Simulation summary

Compound & Symmetry & Case & Theory & Remark & Result \\
\hline
amorphous Si3N4 with 4.3 NH2 and 4.3 NH per nm² & - & reaction Mo(CO)6 → Mo(CO)5* + CO at a full inhibitor layer of acetylacetone (enol) (bound by Hacac + NH2* → C5H7O2* + NH3; 3.4 per nm²), less one molecule per cell,, 1.16 nm² cell & ωB97M-V//r2SCAN+rVV10 & not checked against measurements; its edge-sharing tetrahedra may be unusually reactive; one patch of a glass that a learned potential made; the slab has a lower form & final-state energy with products adsorbed, relative to reactants at infinite separation 0.76 eV; net reaction energy with reactants and products at infinite separation 0.90 eV \\
alpha-quartz SiO2 & - & Pt interstitial (Pt(i)), charge -1, spin 1/2, about C1 symmetry, nucleus: Pt with 1 Si at 2.20 Å and 2 O at 2.34 to 2.35 Å, part of the defect and with the most spin & PBEsol on HSE06 geometries & transition-metal guests' couplings missed their lab check; this charge is never the stable one; much of the isotropic part may be the PAW potential's error; the orbital term is left out, and may be large & ¹⁹⁵Pt isotropic hyperfine constant 14611 MHz \\
electron-induced heterolytic cleavage MnI(CO)4 → Mn(CO)4⁺ + I⁻ in the gas phase & - & - & B2GP-PLYP-D3(BJ)//ωB97X-D3(BJ) & not checked against measurements; a ground state's spin is unsure & 0 K thermochemical threshold energy 7.86 eV \\
amorphous indium gallium zinc oxide with an atomic ratio of In:Ga:Zn = 2:1:1 & - & In atom (bonded to 6 O; 3.78 Å from the defect) at an O vacancy holding two H (charge 0; as two H on metals; the missing O was bonded to 1 In, 1 Ga and 1 Zn; nearest metals Zn at 1.5 Å, Ga at 2.0 Å, In at 2.2 Å, Ga at 2.8 Å and Zn at 3.7 Å) & LAK on r2SCAN geometries & such values missed their lab check, which had only other elements; a learned potential made the glass & C_Q(¹¹⁵In) 149 MHz \\
freestanding (100)-oriented brookite (Pbca) TiO2 film 6 cation layers thick & - & indices w.r.t. 9.2×5.4×5.1 Å cell, O swapped for 2 Cl on both sides, 1× per side per 28 Å² & HSE06 on r2SCAN+rVV10 geometries & not checked against measurements & surface energy (mean of both faces, relative to the crystal and free HCl and H2O at 0 K) 0.71 J/m²; reaction energy relative to the bare film per O replaced by 2 Cl, consuming HCl and releasing H2O (negative if favorable) -0.478 eV; magnitude of the vacuum potential step across the slab 0.00 eV; ionization energy shift with respect to the bare film (referenced to the bulk band edge, average of both faces) 0.60 eV \\
the gas-phase addition MoO2Cl2 + H2 → MoH(O)(OH)Cl2 & - & - & transition-state theory with Eckart tunneling on PBE0-D3(BJ)//ωB97X-D3(BJ) & not checked against measurements; may be far slower at low pressure & log10 k at 100 °C (high-pressure limit, k in cm³ molecule⁻¹ s⁻¹) -33.7; log10 k at 200 °C (high-pressure limit, k in cm³ molecule⁻¹ s⁻¹) -29.4; log10 k at 300 °C (high-pressure limit, k in cm³ molecule⁻¹ s⁻¹) -26.4; log10 k at 400 °C (high-pressure limit, k in cm³ molecule⁻¹ s⁻¹) -24.2 \\
short-circuited metal-insulator-metal stack (metal: Pt(111), insulator: wurtzite Al0.67Sc0.33N(0001)) & - & 16 cation monolayers, chemically ordered with zigzag rows of the minor cation, single-domain state, abrupt contacts to fcc Pt strained onto the film & spin-polarized r2SCAN+rVV10 on geometries relaxed without spin & the same calculation in HSE06 missed its lab check & Schottky barrier for electrons ΦBn (P away from the contact) 1.86 eV; conduction-band offset from the electrode Fermi level (P toward the interface) 2.19 eV; hole barrier height for polarization directed away from the interface 1.45 eV; depth of the valence-band maximum below the electrode Fermi level (P toward the interface) 1.13 eV \\
pristine am-InGaZnO4 surface & - & C atom (in C2H6Al; bonded to 3 H and Al, and to Zn of the surface) of reacted AlMe3 (split into C2H6Al (on O and Zn) and CH3 (on In)), areal coverage of 0.86 per square nanometer & r2SCAN+rVV10 & one small patch, and a learned potential made the glass; other products may be lower & minimum C–H bond length 1.09 Å; max. C-H bond distance 1.11 Å; length of the C–Al bond 2.09 Å; C(adsorbate)-Zn(surface) bond distance 2.21 Å; vertical distance above the highest heavy atom of the adsorbate-free surface 0.4 Å \\
one Sb atom on free-standing graphene with a divacancy & - & - & HSE06+rVV10 on r2SCAN+rVV10 geometries & not checked against measurements; leaving the opening costs more & penetration barrier through the sheet from the landing site 0.78 eV \\
aqueous cleavage of the Si-C bond of Si(OH)3-CH2Cl (a cluster model of a low-k film, as made or after a plasma) by water & - & associative mechanism, in pure water, 3 extra water molecules treated explicitly & ωB97M-V/SMD//B3LYP-D4 & this method missed its lab check & gas-phase ΔEel part of the activation Gibbs energy at 25 °C 112.7 kJ/mol; continuum solvation contribution to the Gibbs energy of activation at 25 °C 4.3 kJ/mol; ΔZPE‡ at 25 °C 6.1 kJ/mol; thermal enthalpy term in the activation free energy at 25 °C -4.5 kJ/mol; entropic contribution (−TΔS‡) to the Gibbs free energy of activation at 25 °C 52.2 kJ/mol \\
monolayer HfS2 on a polar monolayer of CuInP2S6 & - & √3×√3 on 1×1 cells, rotated by 30°, the polar layer strained to fit, the polar layer's dipole towards HfS2, which lies on its side with the Cu & HSE06-D3(BJ) on r2SCAN+rVV10 geometries & not checked against measurements & electrostatic potential step ΔV (upper minus lower vacuum) 0.617 V \\
the gas-phase reaction CH3N(CH3)CHCH2 → CH3NCHCH2 + CH3 & - & - & PBE0-D3(BJ) & - & ΔH_rxn at 298 K 280.6 kJ/mol; ΔS_rxn (298 K, 1 bar) 164 J/(mol K) \\
monoclinic Al7BN8 & No. 8 & C interstitial (C(i)), ordered alloy, chemical potentials referenced to the elemental phases & HSE06 hybrid DFT & a lower state may be missing; not checked against measurements & E_form at the VBM (q = -2) 11.39 eV \\
gaseous ZnMe(O2CH) & - & - & PBE0-D3(BJ) & - & coordination bond length Zn-C, central atom to ligand 1.919 Å; coordination bond length Zn-O, central atom to ligand 2.051 Å; IAO charge on the central Zn 1.29 e; net Bader charge on the Zn center 1.04 e \\
outward N diffusion at Ru(0001) & - & N areal density 1.7 nm⁻², from the energetically preferred site 2.15–4.3 Å below the surface to that in the top 2.15 Å & RPBE + harmonic transition-state theory on rescaled rev-vdW-DF2 geometries and vibrations & - & log₁₀[k(200 °C)/s⁻¹] -3.4; log₁₀[k(300 °C)/s⁻¹] -0.6; log₁₀[k(400 °C)/s⁻¹] 1.4 \\
Sn replacing Zn, plus added H, near the interface of an amorphous Al2O3 layer on amorphous InGaZn4O7 & - & at a depth of 6.8 Å in amorphous InGaZn4O7 from interface 1 & HSE06 hybrid DFT & one site in one model; this method missed its lab check & isotropic 119Sn hyperfine splitting constant of the atom bearing the most spin density, in the +2 charge state -12346.8 MHz \\
t-Hf0.5Zr0.5O2:Ba (P42/nmc) with 6.25% Ba on the cation sublattice and 3.12% charge-compensating V_O on the O sublattice & - & in-plane lattice fixed to the polar phase's (111) plane at -2% biaxial strain, most stable orientation of this phase, one Hf15Zr15Ba2O62 special quasirandom structure & r2SCAN+rVV10 & not checked against measurements; the tetragonal cell is distorted, and is tetragonal only on average & tr(ε∞)/3 4.81 \\
orthorhombic NiSi & No. 62 & Ni vacancy (VNi) & r2SCAN meta-GGA & this method missed its lab check on diffusion in compounds & effective energy of formation of the defect at 300 °C, stoichiometric crystal 1.34 eV \\
Cu substituting for one Al atom at a depth of 1.1 Å in Al-terminated Al3Ta(110) & - & - & r2SCAN+rVV10 on rescaled rev-vdW-DF2 geometries & the same calculation in rev-vdW-DF2 missed its lab check on pure metals & substitution energy of Cu for Al relative to bulk Cu and bulk Al 0.92 eV; energy of segregation from the corresponding site 4.0 Å deep to this site (negative if favorable) 0.14 eV \\
gas-phase reaction Hf(CH3)2Cp2 + Si(OH)2(OSiH3)2 → Hf(OSi(OH)(OSiH3)2)(CH3)2Cp + CpH & - & second reactant: a molecular model of a geminal silanol; surface modeled: silica & ωB97X-D3(BJ) & - & reacting Hf-C bond length in reactant 1 2.50 Å; Mayer bond order of the reacting Hf-C bond in the first reactant 1.67; q(Hf) (Hirshfeld, reactant 1) 0.53 e; length of the hydrogen–oxygen bond that reacts in the second reactant 0.96 Å; H-O Mayer BO (reacting bond, reactant 2) 0.93 \\
Si solute at the Σ9(114)[1-10] STGB in fcc Rh & - & solute coverage of one atom per 1.23 nm² & DFT (PBEsol) & only its sign in r2SCAN was checked against measurements; the fracture surfaces are metastable & Rice-Wang change in work of separation per solute atom, solute at its most stable site on either fracture surface (negative if embrittling) -0.51 eV \\
HfSiO4 on Si(001) & - & Si atom (bonded to 1 H at 1.48 Å, 1 O at 1.65 Å and 2 Si at 2.32 Å; 0.7 Å into the Si from the interface) in a stack & r2SCAN ΔSCF on HSE06 geometries & atoms' shifts narrowly missed their lab check; one small model of the interface; the frozen core made Si's shifts 12% too large in test molecules & Si 2p chemical shift from the average binding energy in the bulk-like region of the elemental Si 0.88 eV \\
reaction Ir(EtCp)(cod)* → Ir(EtCp)* + cod* on Ir(111) precovered with 5.0 O per nm² & - & 1.61 nm² cell, cod: 1,5-cyclooctadiene & harmonic transition-state theory on r2SCAN+rVV10//rev-vdW-DF2 & the same calculation in rev-vdW-DF2 missed its lab check on clean surfaces' barriers; the barrier may be too high, as the path starts above the reactants' lowest state; DFT didn't follow the whole path; may be too fast, as any rise to the separated fragments isn't counted & lg(k_fwd/s⁻¹) at 200 °C -3.1; lg(k_fwd/s⁻¹) at 300 °C -0.3; lg(k_fwd/s⁻¹) at 400 °C 1.7 \\
cubic In2O3 & - & complex formed by a substitutional Si impurity at the In site and a substitutional N impurity at the O site (SiIn–NO), S = 1/2 center of charge +3 and roughly C1 symmetry, on the In site coordinated by 6 O at 2.19 Å on average & HSE06 hybrid DFT & - & total spin population on the In atoms 0.02 electrons; total spin population on the N atoms 0.72 electrons; total spin population on the O atoms 0.27 electrons; total spin population on the Si atoms 0.00 electrons \\
a regular O atom near the interface of amorphous SiO2 on amorphous InGaZnO4 (model 2) & - & 2.1 Å into the amorphous InGaZnO4 from interface 2, total charge +1, reaction: O-H → H on another O, sought towards the channel's middle & HSE06 + transition-state theory with a kT/h prefactor & one path at one site in one model; an end point may not be fully relaxed; not checked against measurements & log10 of the backward rate constant in s⁻¹, including ZPE correction, at 125 °C -7.2; log10 of the backward rate constant in s⁻¹, including ZPE correction, at 400 °C 1.2 \\
gas-phase reaction GaEt3(NHMe2) → GaEt3 + HNMe2 & - & - & a collision-limit estimate on ωB97M(2)//PBE0-D3(BJ) & not checked against measurements & maximum possible log10 k∞ at 200 °C, k∞ in s⁻¹ 9.1; maximum possible log10 k∞ at 300 °C, k∞ in s⁻¹ 10.7; maximum possible log10 k∞ at 400 °C, k∞ in s⁻¹ 11.8 \\
monoclinic P21/c ZrO2 with 3.12% anion-site N doping and 1.56% of O sites vacant for charge compensation & - & in-plane lattice fixed to that of the (111)-oriented polar phase under +2% biaxial strain, own lowest-energy orientation, Zr32O61N2 supercell & DFT (PBEsol) & not checked against measurements & one third of the trace of the static dielectric tensor at fixed strain 22.0; static κ normal to the film at fixed strain, with the long axis about 55° and the 2-fold axis about 55° off the film normal and the normal in the obtuse angle 22.4; tr(ε∞)/3 5.56; lowest principal clamped static permittivity ε^S 18.7; middle eigenvalue of the static dielectric tensor at fixed strain 23.3; highest principal static relative permittivity at constant strain 24.1 \\
adlayer of ScCp on Sc/Si-terminated ScSi(010) (axes c < a < b) & - & 1.6 nm² surface supercell & r2SCAN+rVV10//rev-vdW-DF2 & not checked against measurements; may be too high, as it was run without spin & mean energy of formation per adsorbate from Sc(s), CH4(g) and H2(g) at 2.5 per nm² 4.45 eV; mean energy of formation per adsorbate from Sc(s), CH4(g) and H2(g) at 3.1 per nm² 4.43 eV; mean energy of formation per adsorbate from Sc(s), CH4(g) and H2(g) at 3.8 per nm² 4.47 eV \\
amorphous Al2O3 with 7.2 OH per nm² & - & octylphosphonic acid adsorbed, 2.22 nm² cell, gas at 10 Pa & transition-state theory on optB88-vdW//r2SCAN+rVV10 & not checked against measurements; includes a surface proton's move; one patch of a glass that a learned potential made; the slab has a lower form & base-10 logarithm of the equilibrium fractional coverage of the intact adsorbate at 250 °C, without reactions 0.0 \\
gaseous W(C6H6)2 & - & name: bis(benzene)tungsten & binary-encounter-Bethe (BEB) theory on Hartree-Fock orbitals with an ωB97M-V threshold & not checked against measurements; Hartree-Fock's electronic state may differ from DFT's & electron-impact ionization rate constant (Maxwellian EEDF, Te = 2 eV) 1.1e-14 m³/s; electron-impact ionization rate constant (Maxwellian EEDF, Te = 3 eV) 3.7e-14 m³/s; electron-impact ionization rate constant (Maxwellian EEDF, Te = 5 eV) 1.2e-13 m³/s; electron-impact ionization rate constant (Maxwellian EEDF, Te = 10 eV) 3.8e-13 m³/s \\
polar Pca2₁ phase of Hf0.5Zr0.5O2 doped with N on 6.25% of anion sites and compensated by vacancies on 3.12% of O sites & - & no applied stress, one SQS realization with cell contents Hf16Zr16O58N4 & HSE06 hybrid DFT & not checked against measurements & theoretical band gap (counting any defect levels) 4.70 eV \\
tetragonal Sr3Hg2 & No. 127 & cell and coordinates from the r²SCAN meta-GGA & HSE06 hybrid DFT & a lower, magnetic state may exist & ⟨vF⟩ 4.96 ×10⁵ m/s \\